Computed values

| compound | symmetry | system | functional | remark | N_p↑ − N_p↓ in the atom's PAW sphere [electrons] |
|---|---|---|---|---|---|
| α-quartz germanium oxide | P3121, trigonal | hydrogen at an interstitial site, charge 0, spin 1/2, about C1 symmetry, nucleus: O with 2 Ge at 1.73 to 1.78 Å, 1.78 Å from the atom with the most spin | HSE06 | this charge is never the stable one | 0.030 |
| alpha-quartz silicon dioxide | - | technetium substituting for silicon, charge +2, spin 1/2, about C2 symmetry, nucleus: O with 1 Si at 1.74 Å and 1 Tc at 1.74 Å, 1.74 Å from the atom with the most spin, mean of 2 alike | HSE06 | - | 0.076 |
| monoclinic ZrO2 | P21/c | interstitial C, charge +3, spin 1/2, about C1 symmetry, nucleus: O with 4 Zr at 2.12 to 2.27 Å, 3.02 Å from the atom with the most spin | HSE06 | this charge is never the stable one | 0.013 |
| wurtzite aluminium nitride | P63mc, hexagonal | phosphorus substituting for aluminum, charge -1, spin 1/2, about Cs symmetry, nucleus: N with 4 Al at 1.88 to 1.91 Å, 3.29 Å from the atom with the most spin, mean of 2 alike | HSE06 | this charge is never the stable one | 0.007 |
| monoclinic HfO2 | P21/c | La on Hf's site, charge +2, spin 3/2, about C1 symmetry, nucleus: O with 1 O at 2.09 Å and 4 Hf at 2.20 to 2.45 Å, 7.0 Å from the atom with the most spin | HSE06 | a lower, rearranged state exists | 0.389 |
| rutile (titania) | - | copper substituting for titanium, charge -2, spin 1/2, about C2h symmetry, nucleus: O with 2 Ti at 1.85 Å and 1 Cu at 2.09 Å, 2.09 Å from the atom with the most spin, mean of 2 alike | HSE06 | - | 0.008 |
| sinoite (disilicon dinitride oxide) | - | vacant nitrogen site complexed with a vacant silicon site, charge +1, spin 1, about C1 symmetry, nucleus: O with 2 Si at 1.61 to 1.65 Å, 6.53 Å from the atom with the most spin | HSE06 | - | 0.014 |
| indium gallium zinc oxide | P2/m, monoclinic | magnesium substituting for zinc complexed with a vacant zinc site, Ga and Zn ordered in rows, charge -1, spin 1/2, about C1 symmetry, nucleus: O with 1 Ga at 1.89 Å and 1 Zn at 1.99 Å, with the most spin | HSE06 | this charge is never the stable one | 0.685 |
| zinc-blende boron nitride | - | vacant boron site complexed with a vacant nitrogen site, charge -1, spin 1/2, about Cs symmetry, nucleus: N with 3 B at 1.47 to 1.49 Å, 2.74 Å from the atom with the most spin, mean of 2 alike | HSE06 | - | 0.069 |
| beta-Ga2O3 | C2/m | N on O's site next to a vacancy of O, charge 0, spin 1/2, on the O site with 3 Ga at a mean 1.91 Å and the O site with 4 Ga at a mean 2.01 Å, about Cs symmetry, nucleus: O with 3 Ga at 1.83 to 1.94 Å, 4.3 Å from the atom with the most spin | HSE06 | this charge is never the stable one | 0.002 |
| beta-trisilicon tetranitride | - | silicon-on-nitrogen antisite complexed with a vacant nitrogen site, charge -1, spin 1/2, on the N site with 3 Si at a mean 1.74 Å and the N site with 3 Si at a mean 1.74 Å, about C1 symmetry, nucleus: N with 3 Si at 1.71 to 1.77 Å, 4.65 Å from the atom with the most spin | HSE06 | this charge is never the stable one | 0.024 |
| wurtzite ZnO | P63mc | As on O's site, charge +1, spin 1, about C1 symmetry, nucleus: O with 4 Zn at 1.92 to 1.99 Å, 3.34 Å from the atom with the most spin | HSE06 | - | 0.050 |